Task: estimate the PBEsol result for ZrWO5 (space group I4mm).
Answer: theoretical lowest direct band-gap energy E_dir 1.344 eV

Q: What does PBEsol give for an atomically thin sheet of Bi2Sb2Te3Se3 (biaxial strain ε∥ = +0.8%)?
A: The theoretical lowest direct band-gap energy E_dir is 0.737 eV.

Q: What does HSE06@PBE give for GeSi5N8 (space group Pm) (+3% uniaxial strain along [010], other dimensions held)?
A: The theoretical lowest direct band-gap energy E_dir is 5.269 eV.

Experiment gives unstrained Ge2Sb2Te5 (hexagonal, P-3m1) an optical gap of 0.5 eV.
Q: What does HSE06@PBE give for hexagonal Ge2Sb2Te5 (space group P-3m1) (+3.6% shear strain between [0001] and [1-100])?
A: The theoretical lowest direct band-gap energy E_dir is 0.503 eV.

In experiments on unstrained SiC (cubic, F-43m), the smallest direct gap is 6.0 eV (300 K).
Task: estimate the GLLB-SC result for moissanite-6H (SiC) (+1.8% shear deformation between [11-20] and [0001]).
Answer: theoretical lowest direct band-gap energy E_dir 4.405 eV

Task: estimate the PBEsol result for MgPb2Se2Te (space group Imm2, #44) (-0.75% biaxial strain parallel to (010)).
Answer: theoretical lowest direct band-gap energy E_dir 0.844 eV

As measured, GeO2 (P3121) has a band gap of 6.6 eV (hexagonal, quartz type).
Q: What does B3LYP give for alpha-quartz GeO2?
A: The theoretical lowest direct band-gap energy E_dir is 5.648 eV.

Task: estimate the PBEsol result for GeSi2O6 (space group C2, #5).
Answer: theoretical lowest direct band-gap energy E_dir 4.705 eV

Task: estimate the HSE03 result for Al3PAsSb (space group Imm2, #44) (at the lattice parameters of Ga3PAsSb).
Answer: theoretical lowest direct band-gap energy E_dir 1.676 eV

Task: estimate the SCAN result for YLuCl6 (space group C2, #5) (+0.5% [100] uniaxial strain).
Answer: theoretical lowest direct band-gap energy E_dir 5.282 eV

Q: What does HSE06@PBE give for MgHgI4 (space group P-4m2, #115) (-0.75% biaxial strain parallel to (001))?
A: The theoretical lowest direct band-gap energy E_dir is 2.710 eV.

Task: estimate the r2SCAN+rVV10 result for Cd3Bi2S2Cl8 (space group C2/m, #12).
Answer: theoretical lowest direct band-gap energy E_dir 3.051 eV